| compound | symmetry | system | method | remark | substitutional energy [eV] |
|---|---|---|---|---|---|
| Ruddlesden–Popper Sr3Ti2O7 | I4/mmm | As substituting for O (site 2 of 3), 1 in 14 | r2SCAN-L | doubtful: it includes the strain energy of another functional's geometry | 6.16 |
| tetragonal NiAl2O4 | I41/amd | Ta replacing Ni, 1 in 4 | r2SCAN | doubtful: the run may have ended in a false, metastable or unconverged electronic or spin state | -1.25 |